Simulation summary

When P6/mmm YSi2(10-10) on P4/nmm BaZrN2(001) is calculated with r²SCAN+rVV10, the shortest film–substrate distance is 1.80 Å and the interfacial dipole energy is 3.95 eV.
When P4/nmm zirconium monosulfide (001) on Fm-3m copper(100) is calculated with r²SCAN+rVV10, the work of separation (WoS) is 1.47 J m-2, the shortest film–substrate distance is 2.50 Å and the ΔΦ (ZrS relative to Cu) is -1.09 eV.